First-principles data

We ran r2SCAN+U on Ba3Cr2O8 (space group Cc) and found that its average net Bader charge per Ba atom is 1.64 e, its average net Bader charge per Cr atom is 2.07 e and its average net Bader charge per O atom is -1.13 e.